Calculated properties

| crystal | symmetry | functional | result |
|---|---|---|---|
| Na3Ca3AlSb4 | P63mc | r2SCAN+rVV10 | Na RMS displacement per axis at 298 K 0.179 angstrom; Ca RMS displacement per axis at 298 K 0.123 angstrom; Al RMS displacement per axis at 298 K 0.108 angstrom; Sb RMS displacement per axis at 298 K 0.113 angstrom |
| NaGeO(AsO4) | C2/c | DFT-r2SCAN | Na RMS displacement per axis at 298 K 0.109 angstrom; Ge RMS displacement per axis at 298 K 0.062 angstrom; As RMS displacement per axis at 298 K 0.059 angstrom; O RMS displacement per axis at 298 K 0.082 angstrom |
| MgZnO2 | Pna21 | DFT-r2SCAN | Mg RMS displacement per axis at 298 K 0.080 angstrom; Zn RMS displacement per axis at 298 K 0.082 angstrom; O RMS displacement per axis at 298 K 0.081 angstrom |
| antifluorite Li2Te | - | DFT-r2SCAN | Li RMS displacement per axis at 298 K 0.147 angstrom; Te RMS displacement per axis at 298 K 0.111 angstrom |